CaAlSn in P3m1, #156
functional: r²SCAN
volume: 26.6 A^3/atom

BiCl in C2/m, #12
functional: r2SCAN+rVV10
hole effective mass in the heaviest direction: 1.55 m₀
VB1–VB2 splitting at the VBM: 0.12 eV
smallest vertical gap to the next band up among states near the conduction band edge: 0.04 eV
minimum splitting between the top two valence bands near the VBM: 0.05 eV
heavier-carrier mean m*: 0.41 m₀
contrast in directionality between electrons and holes: 14.0

Ta2AlC MAX phase
functional: r²SCAN
heat of formation: -0.59 eV per atom

Tl2Sn2S3 in C2/c, #15
functional: r2SCAN+rVV10
hole effective mass in the heaviest direction: 6.22 m₀
VB1–VB2 splitting at the VBM: 0.68 eV
smallest vertical gap to the next band up among states near the conduction band edge: 0.47 eV
minimum splitting between the top two valence bands near the VBM: 0.00 eV
energy separation between the CBM and the opposite-spin conduction band edge: 0.00 eV
abs(Ev↑ − Ev↓): 0.00 eV

NaBaLaCl6 in P3, #143
functional: r²SCAN
volume: 26.2 A^3/atom

Si3AsP2Cl3 in P31m
functional: r2SCAN, averaged at 300 K
average hole effective mass: 0.80 m₀

Ba2AlTaO6 in Fm-3m, #225
functional: r²SCAN
theoretical density: 7.58 g/cm3
ΔE vs. competing phases: 0 meV atom⁻¹
crystal binding energy relative to isolated atoms: 6.57 eV per atom

CaLaSi4 in P6/mmm
functional: r²SCAN
theoretical density: 3.85 g/cm3
ΔE vs. competing phases: 69 meV atom⁻¹
crystal binding energy relative to isolated atoms: 4.61 eV per atom
density of states at the Fermi energy: 0.44 per eV per atom